Ni3In in Pm-3m, +1.2% uniaxial strain along [001] by r2SCAN+rVV10 => N(E) within ~0.2 eV of EF 0.688 states/eV per atom, average Fermi velocity 2.946 10⁵ m/s, spin polarization around the Fermi energy -63.84 %, max. atomic spin moment ms 0.364 μB
Zr2MoSi6 in C222 by DFT-PBEsol => N(E) within ~0.2 eV of EF 0.259 states/eV per atom, modulus of rigidity (Hill average) 122.0 GPa, Young's modulus (Voigt–Reuss–Hill average) 292.6 GPa, ν_VRH 0.199, polycrystalline P-wave velocity 7.722 km s⁻¹, transverse sound velocity vt of the polycrystalline aggregate 4.733 km s⁻¹